{"compound": "isolated Ti(ads) on biaxially strained Ru(0001) (ε = −1.5%, compressive)", "method": "r²SCAN+rVV10", "nearest-neighbour distance to Ru at the saddle point for the most facile hop [Å]": 2.29, "z_TS − z_top(clean) for the lowest-barrier hop [Å]": 1.83, "Bader charge at the saddle point of the lowest-barrier hop [e]": 1.13, "adatom local spin magnetic moment, magnitude, by Hirshfeld analysis at the saddle of the minimum-barrier hop [Bohr magnetons]": 0.00}